PBEsol gives LiCdInTeSe2 (space group P1, #1) a mean atomic volume of 28.4 Å^3/atom.